Computed values

rhombohedral HfZr2N (11-20) in R-3m, rhombohedral, 6.4 Å thick by DFT-LDA (remark: doubtful: it includes the strain energy of another functional's geometry) → E_surf 2.35 J/m2